diamond cubic Si, Mn interstitial | r²SCAN | distance from the Mn atom to its nearest neighbour, Si (charge +2): 2.43 Å | distance from the Mn atom to its nearest neighbour, Si (charge +1): 2.40 Å | distance from the Mn atom to its nearest neighbour, Si (charge 0): 2.37 Å
β-Si3N4, O interstitial, charge +1, spin 1/2, about C1 symmetry, nucleus: N with 3 Si at 1.70 to 1.75 Å, 3.29 Å from the atom with the most spin | HSE | isotropic ¹⁴N hyperfine coupling a: 4.30 MHz | axial ¹⁴N hyperfine coupling b (A∥ = a + 2b): 1.13 MHz | quadrupole coupling eQVzz/h of ¹⁴N: -2.24 MHz | field-gradient asymmetry η: 0.27 | net spin on the atom (in its Voronoi cell): 0.018 electrons | net s spin on the atom (in its PAW sphere): 0.002 electrons
In-Ga-Zn oxide (amorphous, 1:4:1 metal atomic ratio), O atom (bonded to 2 Ga and 1 Zn; 2.88 Å from the defect) at an O vacancy holding one H (charge -1; as H on metal; the missing O was bonded to 3 Ga; nearest metals Ga at 1.8 Å, Ga at 2.0 Å, Ga at 2.3 Å, In at 2.8 Å and Ga at 2.9 Å) | r²SCAN (remark: such values missed their lab check; a learned potential made the glass; metals trap two of the electrons, and in HSE06 such forms are almost never as stable as charge +1; includes a lasting rearrangement of the glass) | quadrupole coupling C_Q of ¹⁷O: 5.42 MHz | field-gradient asymmetry η: 0.77
gas-phase reaction Sc(NiPr2)3 → Sc(NiPr2)2 + NiPr2 | PBE0-D3(BJ) | Sc-N distance to the leaving ligand in the reactant: 2.035 Å | total Wiberg-Mayer bond order to the leaving ligand: 0.80 | relaxed force constant of the bond that breaks: 212 N/m | Bader charge on the leaving ligand in the reactant: -0.66 e | electronic dissociation energy to unrelaxed fragments: 393 kJ/mol
untwisted (0°) bilayer of PtSe2 atop SnS2 under in-plane interlayer translation from AbC AbC to AbC BcA, stacking notation starts at the bottom, capitals mark anions, common in-plane lattice imposed on the layers | optB86b-vdW (remark: not checked against measurements) | lattice constant: 3.690 Å | change in the electrostatic potential step (vacuum above minus below): 73.0 mV | switchable 2D polarization (half the magnitude of the change in the vertical dipole per area): 0.323 pC/m
gas-phase dissociative ionization e⁻ + Ir(allyl)(CO) → Ir(allyl)⁺ + CO + 2 e⁻ | B2GP-PLYP-D3(BJ)//ωB97X-D3(BJ) (remark: not checked against measurements) | thermochemical threshold energy at 0 K: 9.81 eV
gas-phase dissociative ionization e⁻ + AuCl(PMe3) → Au(PMe3)⁺ + Cl + 2 e⁻ | r2SCAN-D4//ωB97X-D3(BJ) (remark: not checked against measurements) | thermochemical threshold energy at 0 K: 10.33 eV
ordered Hf0.5Zr0.5O2 (space group Pc), Cu-on-Hf substitution, polar orthorhombic phase, Hf and Zr in alternate (001) planes, charge 0, spin 3/2, about C1 symmetry, nucleus: Cu with 6 O at 1.96 to 2.17 Å, part of the defect and with the most spin | HSE (remark: transition-metal guests' couplings missed their lab check; a lower, rearranged state exists; much of the isotropic part may be the PAW potential's error; the orbital term is left out, and may be large) | isotropic ⁶³Cu hyperfine coupling a: -210 MHz
amorphous InGaZnO4 of low density (4.75 g/cm³), O atom (bonded to 1 In and 2 Ga; 3.53 Å from the defect) at an O vacancy holding one H (charge +1; as H on metal; the missing O was bonded to 1 In, 1 Ga and 1 Zn; nearest metals In at 2.0 Å, Zn at 2.0 Å, Ga at 3.4 Å, In at 3.6 Å and Zn at 4.1 Å) | r²SCAN (remark: not checked against measurements; a learned potential made the glass; without the cell's charged background, about 0.2 eV higher per unit of positive charge; with the core hole its sign may differ) | initial-state O 1s binding-energy shift (relative to its element's mean in the defect-free film): 0.15 eV | initial-state O 1s binding-energy shift (relative to the same atom without the defect): 0.07 eV
bare monoclinic HfO2(-111), Cl atom (bonded to 3 Hf of the surface) of the adsorbed product of the step HfCl3* → HfCl2* + Cl* (earlier: HfCl4 dissociates at its bond to Cl), coverage 0.76 per nm² | PBEsol ΔSCF on r2SCAN+rVV10 geometries (remark: not checked against measurements; the product may have lower forms) | core-level Cl 2p3/2 binding-energy shift (relative to Cl bonded to Hf in gaseous HfCl4): -2.29 eV
pristine Ru(0001), reaction HfCp(NMe2)3 → Hf(C5H5)(NMe2)2* + NMe2* (HfCp(NMe2)3 = (cyclopentadienyl)tris(dimethylamido)hafnium) at a full inhibitor layer of methanesulfonic acid (bound by MeSO3H → CH3SO3* + ½ H2; 5.7 per nm²), less one molecule per cell,, A = 1.57 nm², P = 10 Pa | transition-state theory on r2SCAN+rVV10 (remark: not checked against measurements; a structure isn't fully relaxed; from a constrained structure, not a true saddle; the final products' energy is unknown; the inhibitors move aside, over an unknown barrier; with estimated vibrations) | log10 of the net rate per site in s⁻¹, ignoring competing reactions (150 °C): -48.3 | log10 of the net rate per site in s⁻¹, ignoring competing reactions (250 °C): -40.4 | log10 of the net rate per site in s⁻¹, ignoring competing reactions (350 °C): -35.0
C (space group Fd-3m), F at a substitutional site, total magnetic moment 0 μB for q = +1 and 1 μB for q = 0 | HSE (remark: such energies were too low in their lab check) | vertical emission energy if radiative (electron capture at charge +1): 3.80 eV | vertical photoionization energy (electron release from charge 0): 4.20 eV | vertical emission energy if radiative (hole capture at charge 0): 1.09 eV | vertical photoionization energy (hole release from charge +1): 1.50 eV
BHBr⁺ + H + 2e⁻ channel in electron ionization of gaseous BH2Br | CCSD(T)//ωB97X-D3(BJ) (remark: not checked against measurements) | thermochemical threshold energy at 0 K: 11.86 eV
AgAuZn2 (space group Fm-3m), averaged over orientations, single crystal with fully diffuse surfaces | r2SCAN with spin–orbit coupling + a Boltzmann size-effect model (remark: not checked against measurements; its bulk resistivity comes from a calculation that missed its lab check) | thin-film resistivity at 295 K (5 nm thick): 15.2 μΩ cm | thin-film resistivity at 295 K (10 nm thick): 11.3 μΩ cm | thin-film resistivity at 295 K (20 nm thick): 9.14 μΩ cm | thin-film resistivity at 295 K (50 nm thick): 7.86 μΩ cm
InAs (space group F-43m), coherent (111) twin boundary, rotation twin, +3% strain along the plane normal (tension positive), mechanical work at that constant stress taken into account | r²SCAN (remark: not checked against measurements) | fault energy: 11.8 mJ/m²
PtLaSi2 (space group Cmcm), r²SCAN meta-GGA geometry, axes labelled b, a, c from longest to shortest | HSE06 + Boltzmann transport with a constant relaxation time (remark: the same calculation in r2SCAN missed its lab check on Hall coefficients for a constant mean free path; so anisotropic that a polycrystal's value can lie far from the mean) | ordinary weak-field Hall coefficient at 295 K (negative if electron-like) (field along a): 3.16 ×10⁻¹⁰ m³/C | ordinary weak-field Hall coefficient at 295 K (negative if electron-like) (field along b): 0.804 ×10⁻¹⁰ m³/C | ordinary weak-field Hall coefficient at 295 K (negative if electron-like) (field along c): 3.02 ×10⁻¹⁰ m³/C | ordinary weak-field Hall coefficient at 295 K (negative if electron-like) (averaged over directions): 2.33 ×10⁻¹⁰ m³/C
a-In-Zn-O (cation ratio In:Zn = 1:2), O atom (bonded to 2 In and 2 Zn; 3.70 Å from the defect) at an O vacancy (charge +2; the missing O was bonded to 1 In and 3 Zn; nearest metals In at 2.3 Å, Zn at 2.4 Å, Zn at 2.5 Å, Zn at 2.7 Å and Zn at 3.3 Å) | LAK on r2SCAN geometries (remark: such values missed their lab check; a learned potential made the glass) | quadrupole coupling C_Q of ¹⁷O: 2.58 MHz
CH3CHCHC* → CH2CHCHC* + H* on N/Ti-terminated TiN(100) | harmonic transition-state theory on optB88-vdW//rev-vdW-DF2 (remark: the same calculation in rev-vdW-DF2 missed its lab check on barriers) | log10 of the forward rate constant in s⁻¹ (200 °C): 0.0 | log10 of the forward rate constant in s⁻¹ (300 °C): 2.2 | log10 of the forward rate constant in s⁻¹ (400 °C): 3.7 | log10 of the backward rate constant in s⁻¹ (300 °C, per site at unit coverages): 6.4
4H-SiC (space group P63mc), B interstitial, spin magnetic moments of 0 and 1 μB in charge states +3 and +2, respectively, metastable in charge state +3 | HSE06 + one-dimensional multiphonon theory (remark: from an extrapolated curve; other routes probably dominate; such values missed their lab check badly, and real capture can be far faster) | direct multiphonon capture cross-section at 300 K (electron capture at charge +3): 1.1e-23 cm² | direct multiphonon capture cross-section at 150 K (electron capture at charge +3): 1.4e-23 cm² | direct multiphonon capture cross-section at 450 K (electron capture at charge +3): 2e-23 cm² | direct multiphonon capture coefficient at 300 K (electron capture at charge +3): 2.1e-16 cm³/s | activation energy of the capture cross-section near 300 K (electron capture at charge +3): 0.02 eV
HfN (space group Fm-3m), Al migration by the vacancy mechanism, on N's site, paired with a vacancy of N | r²SCAN | Bader charge of Al (in the lowest state): -0.61 e | magnetic moment of Al (in the lowest state): 0.0 μB | relaxation volume (in the lowest state): 14.0 Å³ | shortest Al-Hf distance (in the lowest state): 2.40 Å
AlHCl2/IrAl(110) with mixed Al/Ir termination | r2SCAN+rVV10//rev-vdW-DF2 (remark: the same calculation in rev-vdW-DF2 missed its lab check; a bond is so stretched that an adsorbate may be little more than its pieces) | adsorption energy (negative if bound): -3.44 eV | formation energy (against Al(s), HCl(g) and H2(g)): -5.12 eV
amorphous In-Ga-Zn oxide (In:Ga:Zn = 5:1:6), Zn atom (bonded to 5 O at 2.01 to 2.17 Å), defect-free, quenched sample 4 | r²SCAN (remark: such values missed their lab check; a learned potential made the glass) | quadrupole coupling C_Q of ⁶⁷Zn: 17.2 MHz | field-gradient asymmetry η: 0.29
VSi2 (space group P6222), free-standing 0.74 nm thick (10-10) film, 11 atomic layers, both faces Si-terminated and cut 0.64 Å above the next Si layer, 300 K, current along [1-210] | RPBE on rescaled r2SCAN geometries (remark: not checked against measurements) | ballistic conductance per width: 2.47 G₀/nm | ballistic conductance per cross-sectional area: 0.255 ×10¹⁵ S/m² | ratio to the bulk's ballistic conductance per area: 0.611 | ratio to the bulk's conductivity (at the same constant relaxation time): 0.538
La_Zr in a stack of (010)-oriented m-ZrO2 between (001)-oriented TiN electrodes with an O excess of 5.5 nm⁻², distance to the outermost electrode plane 5.9 Å, interface 1, in ZrO2 (monoclinic), coordination 7 O, sheet density 9.2×10¹³ cm⁻² | LAK (remark: one site in one model; not checked against measurements) | formation energy at the electrode's Fermi level (against double hcp La and hcp Zr): 1.51 eV